Computed values

Boltzmann equation in r²SCAN+U gives Sr₂AgCu₂V₃O₁₂ in #88 (temperature: 400) a mean relative phonon linewidth at 400 K (BTE, r2SCAN+U) of 6.68 % and an off-diagonal share of the phonon thermal conductivity at 400 K in an r2SCAN+U BTE calculation of 73.91 %.